Within PBE, GaSb-I (+1.5% biaxial strain in the (110) plane) is found to have a volume of 31 Å³/atom.